{"formula": "C", "sg": "Fd-3m", "case": "vanadium (V, which isn't a vacancy) on C's site, charge 0, spin 1/2, about D2d symmetry, nucleus: C with 4 C at 1.53 to 1.55 Å, 4.37 Å from the atom with the most spin, mean of 8 alike", "xc": "r²SCAN on HSE06 geometries", "∫(ρ↑ − ρ↓) dV over the atom's Voronoi cell [electrons]": 0.000}
{"formula": "monoclinic HfO2", "sg": "P21/c", "case": "Zr on Hf's site next to interstitial H, charge 0, spin 1/2, about C1 symmetry, nucleus: Hf with 7 O at 2.05 to 2.25 Å, 3.34 Å from the atom with the most spin", "xc": "r²SCAN on HSE06 geometries", "remark": "this charge is never the stable one", "∫(ρ↑ − ρ↓) dV over the atom's Voronoi cell [electrons]": 0.031}
{"formula": "cubic Y2O3", "sg": "Ia-3", "case": "N on O's site next to a vacancy of Y, charge -1, spin 1/2, on the Y site with 6 O at a mean 2.28 Å, about C1 symmetry, nucleus: Y with 6 O at 2.22 to 2.37 Å, 3.31 Å from the atom with the most spin", "xc": "HSE06", "remark": "this charge is never the stable one", "∫(ρ↑ − ρ↓) dV over the atom's Voronoi cell [electrons]": 0.004, "integrated p spin density inside the atomic PAW sphere [electrons]": 0.001, "d-orbital spin population in the atom's PAW sphere [electrons]": 0.004, "N_f↑ − N_f↓ in the atom's PAW sphere [electrons]": 0.001}
{"formula": "4H-SiC", "sg": "P6_3mc", "case": "Ga–Ti defect pair (Ga_{Si}–Ti_{Si}), 4H polytype, charge 0, spin 1/2, on the hexagonal site of Si and the quasi-cubic site of Si, about Cs symmetry, nucleus: Ti with 4 C at 1.97 to 2.01 Å, part of the defect, 3.7 Å from the atom with the most spin", "xc": "r²SCAN on HSE06 geometries", "remark": "probably depends on the cell's size", "∫(ρ↑ − ρ↓) dV over the atom's Voronoi cell [electrons]": 0.000}
{"formula": "A-La2O3", "case": "Al–H defect pair (Al_{La}–H_{i}), charge 0, spin 1/2, about C1 symmetry, nucleus: La with 7 O at 2.41 to 2.99 Å, 3.8 Å from the atom with the most spin", "xc": "DD-PBE0 on HSE06 geometries", "remark": "this charge is never the stable one; the cell is far too small for this state", "∫(ρ↑ − ρ↓) dV over the atom's Voronoi cell [electrons]": 0.121}
{"formula": "diamond cubic Si", "sg": "Fd-3m", "case": "Pt on Si's site next to S on Si's site, charge 0, spin 1, about C3v symmetry, nucleus: Si with 4 Si at 2.35 to 2.36 Å, 5.81 Å from the atom with the most spin, mean of 3 alike", "xc": "HSE06", "remark": "the ground state is unsure; sensitive to the k-mesh", "∫(ρ↑ − ρ↓) dV over the atom's Voronoi cell [electrons]": 0.008, "site-projected net spin of s character (PAW sphere) [electrons]": 0.001, "integrated p spin density inside the atomic PAW sphere [electrons]": 0.003}
{"formula": "HfZrO4", "sg": "Pc", "case": "Si on Hf's site next to W on Hf's site, polar orthorhombic phase, Hf and Zr in alternate (001) planes, charge +1, spin 1/2, about C1 symmetry, nucleus: W with 7 O at 1.87 to 2.36 Å, part of the defect and with the most spin", "xc": "r²SCAN on HSE06 geometries", "∫(ρ↑ − ρ↓) dV over the atom's Voronoi cell [electrons]": 0.729}
{"formula": "alpha-GaN", "case": "F–Fe defect pair (F_{N}–Fe_{Ga}), charge +1, spin 2, about Cs symmetry, nucleus: F with 3 Ga at 2.09 to 2.14 Å, part of the defect, 2.68 Å from the atom with the most spin", "xc": "HSE06", "∫(ρ↑ − ρ↓) dV over the atom's Voronoi cell [electrons]": -0.003, "site-projected net spin of s character (PAW sphere) [electrons]": -0.001}
{"formula": "β-Si3N4", "case": "Ir interstitial defect (Ir_{i}), charge +2, spin 1/2, about Ci symmetry, nucleus: Si with 4 N at 1.71 to 1.76 Å, 3.51 Å from the atom with the most spin, mean of 2 alike", "xc": "r²SCAN on HSE06 geometries", "∫(ρ↑ − ρ↓) dV over the atom's Voronoi cell [electrons]": 0.003}
{"formula": "quartz (SiO2)", "sg": "P3_221", "case": "Al–Hf defect pair (Al_{Si}–Hf_{Si}), charge 0, spin 1/2, about C1 symmetry, nucleus: Hf with 4 O at 1.90 to 2.01 Å, part of the defect, 2.01 Å from the atom with the most spin", "xc": "PBEsol on HSE06 geometries", "remark": "HSE06, which gave the structure, may spread the hole too far", "∫(ρ↑ − ρ↓) dV over the atom's Voronoi cell [electrons]": -0.002}
{"formula": "m-ZrO2", "case": "C–Cl defect pair (C_{O}–Cl_{O}), charge -2, spin 1/2, on the O site with 4 Zr at a mean 2.21 Å and the O site with 3 Zr at a mean 2.09 Å, about C1 symmetry, nucleus: Zr with 7 O at 2.06 to 2.29 Å, 5.55 Å from the atom with the most spin", "xc": "PBEsol on HSE06 geometries", "∫(ρ↑ − ρ↓) dV over the atom's Voronoi cell [electrons]": 0.008}
{"formula": "zircon (ZrSiO4)", "case": "Y–vacancy defect pair (Y_{Zr}–V_{O}), charge 0, spin 1/2, about Cs symmetry, nucleus: Y with 7 O at 2.17 to 2.37 Å, part of the defect, 3.7 Å from the atom with the most spin", "xc": "PBEsol on HSE06 geometries", "remark": "this charge is never the stable one", "∫(ρ↑ − ρ↓) dV over the atom's Voronoi cell [electrons]": 0.066}